When one B atom on free-standing monolayer 1H-MoS2 with O in place of one S of the upper face is calculated with HSE06-D3(BJ) on r2SCAN+rVV10 geometries (remark: barely checked against measurements; a lower state that displaces an atom of the sheet isn't counted), the binding energy (at its deepest site, against the free atom, positive if bound) is 3.34 eV and the energy relative to an adatom on the pristine sheet (at its deepest site) is -0.39 eV.